Q: What does HSE06 give for monoclinic NpInRb₂Br₆ (P2₁/c)?
A: The theoretical band gap is 3.33 eV.

Task: estimate the HSE06 result for Mn2CrSe6 (C2/m).
Answer: theoretical band gap 0.00 eV

Q: What does HSE06 give for cubic AlKRb₂Cl₆ (Fm-3m)?
A: The theoretical band gap is 6.19 eV.

Task: estimate the HSE06 result for rhombohedral RhPdSe₃ (R-3).
Answer: theoretical band gap 0.00 eV

Task: estimate the HSE06 result for orthorhombic MnBaS₂ (Pnma).
Answer: theoretical band gap 2.82 eV

Task: estimate the HSE06 result for tetragonal NiK₂Cl₄ (I4/mmm).
Answer: theoretical band gap 4.05 eV

Q: What does HSE06 give for rhombohedral TbOF (remark: 4f levels left out)?
A: The theoretical band gap is 6.56 eV.

Task: estimate the HSE06 result for rhombohedral TiHfMn₂O₆ (R3).
Answer: theoretical band gap 3.57 eV